Computed values

| compound | symmetry | method | result |
|---|---|---|---|
| Cu<sub>2</sub>AlBS<sub>4</sub> | I-4 | r2SCAN | shear modulus 50 GPa; Young's modulus 129 GPa |
| YMg4Pd | Cmcm | r2SCAN | shear modulus 22 GPa; Young's modulus 57 GPa |
| MoGeAs | C2/m | r2SCAN | shear modulus 103 GPa |
| Cs2Ag3In | Pmma | r2SCAN | shear modulus 14 GPa; Young's modulus 34 GPa |
| La3BiO6 | Cmcm | r2SCAN | shear modulus 37 GPa; Young's modulus 96 GPa |
| MgZn<sub>3</sub>Te<sub>4</sub> | I-42m | r²SCAN+rVV10 | shear modulus 21 GPa; Young's modulus 55 GPa |
| MoRuBe | Pnma | r²SCAN+rVV10 | shear modulus 130 GPa; Young's modulus 334 GPa |
| Bi<sub>2</sub>CoMnO<sub>6</sub> | C2/c | r²SCAN+U | shear modulus 64 GPa; Young's modulus 165 GPa |
| HfZr<sub>4</sub>C<sub>4</sub> | C2/m | r2SCAN | shear modulus 142 GPa; Young's modulus 339 GPa |
| IrAl<sub>3</sub> | P6<sub>3</sub>/mmc | LDA | shear modulus 52 GPa; Young's modulus 142 GPa |
| NaIrO3 | Cmcm | r2SCAN | shear modulus 57 GPa; Young's modulus 147 GPa |
| TlYS<sub>2</sub> | R-3m | r²SCAN+rVV10 | shear modulus 30 GPa; Young's modulus 76 GPa |
| CaPb<sub>2</sub>RuO<sub>6</sub> | R-3 | r2SCAN | shear modulus 43 GPa; Young's modulus 114 GPa |
| gamma-SrRh<sub>2</sub>As<sub>2</sub> | - | r2SCAN | shear modulus 33 GPa; Young's modulus 88 GPa |
| Y2PtSe | Cmcm | r2SCAN | shear modulus 35 GPa; Young's modulus 94 GPa |
| Hf<sub>6</sub>RePb<sub>2</sub> | P-62m | r²SCAN+rVV10 | shear modulus 42 GPa; Young's modulus 112 GPa |
| RbCrV2O7 | P21/c | r²SCAN+U | shear modulus 31 GPa; Young's modulus 73 GPa |
| polar Dion–Jacobson phase CsNdNb<sub>2</sub>O<sub>7</sub> | - | r2SCAN | shear modulus 41 GPa; Young's modulus 103 GPa |
| LiOH | P4/nmm | r2SCAN | shear modulus 10 GPa; Young's modulus 26 GPa |
| NbMn<sub>3</sub>Ni<sub>12</sub> | P4/mmm | r2SCAN | shear modulus 97 GPa; Young's modulus 249 GPa |
| orthorhombic barium germanate | - | r2SCAN | shear modulus 26 GPa; Young's modulus 68 GPa |
| BaLaSb | I4/mmm | r2SCAN | shear modulus 17 GPa; Young's modulus 43 GPa |
| Ba<sub>2</sub>TbWO<sub>6</sub> | Fm-3m | r2SCAN | shear modulus 70 GPa; Young's modulus 183 GPa |
| CrB-type vanadium monoboride | Cmcm | PBEsol | shear modulus 247 GPa; Young's modulus 577 GPa |